Computed values

Formula & Symmetry & Case & Theory & Remark & Result \\
\hline
rutile GeO2 & P42/mnm & Ag on Ge's site, charge -1, spin 1, about D2h symmetry, nucleus: Ge with 6 O at 1.84 to 1.92 Å, 3.44 Å from the atom with the most spin, mean of 4 alike & DFT-HSE06 & the isotropic part lacks core polarization & principal ⁷³Ge hyperfine value (smallest in size) 0.23 MHz; principal ⁷³Ge hyperfine value (middle in size) 0.55 MHz; principal ⁷³Ge hyperfine value (largest in size) 0.63 MHz \\
CuAu-I ordered In$_{0.5}$Ga$_{0.5}$As & - & Be–Te complex (BeGa–TeAs), In and Ga in alternate (001) planes (the real alloy is mostly random), charge 0, atom: In with 3 As at 2.60 to 2.61 Å and 1 Te at 2.84 Å, 2.8 Å from the defect & HSE06 ΔSCF on r²SCAN geometries & such values missed their lab check, which had only other elements; one k-point can split like atoms by about 0.3 eV & core-level In 3d binding-energy shift (relative to the perfect crystal) 0.22 eV \\